First-principles data

According to B3LYP-D4/C-PCM with no outer waters, [Co(C3H10N2)(H2O)4]2+ (solvent: water) (octahedral, quartet, ligand bound by 2 amine N; ligand, in any protonation state: 1,3-diaminopropane) has a bond length from Co to the ligand's amine N of 2.128 Å, a shortest bond length from Co to water of 2.158 Å and a longest bond length from Co to water of 2.169 Å.